When Ca3Pd2Pt in Cmmm, No. 65 is calculated with r2SCAN, the atomic volume is 21 Å³ per atom. When IrNa6O8 in P-1, No. 2 is calculated with r2SCAN, the Ir 5d PDOS per atom integrated over occupied states is 5.8, the mean energy of the filled iridium 5d states measured from the Fermi level is -5.72 eV, the O 2p PDOS per atom integrated over occupied states is 4.8 and the mean energy of the filled oxygen 2p states measured from the Fermi level is -2.86 eV. When Rh3SiZr2 in R-3m, No. 166 is calculated with r2SCAN, the width of the photon-energy range with hyperbolic dispersion is 0.00 eV and the mean interband ε″ (800–2500 nm) is 39. When Ba2BiInO6 in Pn-3 is calculated with r2SCAN, the mass density is 7.60 g/cc.